{"compound": "ordered Hf₀.₅Zr₀.₅O₂", "space_group": "P2₁/m", "system": "(010)-oriented surface, thickness t = 7.1 Å", "method": "PBE", "IP [eV]": 5.87}
{"compound": "ordered Mg₀.₅Zn₀.₅O", "space_group": "C2/m", "system": "(010)-oriented surface, thickness t = 7.5 Å", "method": "PBEsol", "surface energy σ [J m-2]": 1.95}
{"compound": "SiO₂", "space_group": "I4₁/amd", "system": "(100)-oriented surface, thickness t = 3.5 Å", "method": "HSE06@PBE", "electron affinity (EA) [eV]": 2.42, "lab value": "SiO2 (phase not stated): electron affinity = 0.9 eV"}
{"compound": "Ti₃AlO₆", "space_group": "R3", "method": "MACE-MPA-0 (machine-learned potential)", "polycrystalline transverse sound velocity [km/s]": 3.674, "elastic Debye temperature θ_D [K]": 569.4}
{"compound": "SrCu₂As₂", "space_group": "I4/mmm", "system": "(101)-oriented surface, thickness t = 7.7 Å", "method": "PBEsol", "mean nearest-neighbor separation [Å]": 2.519, "z_max − z_min of the slab's atomic positions [Å]": 6.730, "min. internuclear distance [Å]": 2.322}
{"compound": "TaWSi₄", "space_group": "C2/m", "system": "(100)-oriented surface, thickness t = 4.0 Å", "method": "PBE", "near-Fermi-level density of states (DOS, window half-width ≈ 0.2 eV) [states/eV per atom]": 0.837}
{"compound": "Mg2ZnO3", "space_group": "P-3m1", "system": "under +3% of biaxial strain in the (0001) plane ({111} on the underlying cubic axes)", "method": "PBE0", "theoretical widest gap in the density of states around E_F [eV]": 5.372, "theoretical energy separation between the highest filled and lowest empty states [eV]": 5.372}
{"compound": "Na₃MnCPO₇", "space_group": "P2₁/m", "method": "PBE", "remark": "doubtful: it includes the strain energy of another functional's geometry", "formation energy from the elements [eV atom⁻¹]": -1.93}